Compound  Symmetry  Theory  Lowest optical phonon at the zone centre (negative if imaginary) [cm⁻¹]
Ag4AlSc5  P4/mmm  GGA-PBEsol  55.49
FeZn2  I4_1/amd  MACE-MPA-0 (machine-learned potential)  80.42
Al3CoNi3  Imm2  GGA-PBEsol  89.98
BaCrCuTe3  P2_1/m  GGA-PBEsol  31.72
La2Sc2BiSb  I4mm  AM05  65.30
BBa2Ge2Ir2  C2/m  GGA-PBEsol  67.28
CaGa2Pt2Sc  P-3m1  GGA-PBEsol  65.86
HfN5Ti4  Immm  PET-OMat-S (machine-learned potential)  129.6